{"formula": "(110) NaCl-type CdS surface", "case": "13.3 Å film", "xc": "DFT-r2SCAN", "ionization potential [eV]": 5.07, "experiment": "CdS (phase not stated): ionisation energy = 6.7 eV (single crystal, (110) face, 1x1 surface)"}
{"formula": "(110) ordered Sc0.6Ga0.4N surface", "sg": "I4/mmm, No. 139", "case": "8.8 Å film", "xc": "DFT-PBEsol", "ionization potential [eV]": 3.95}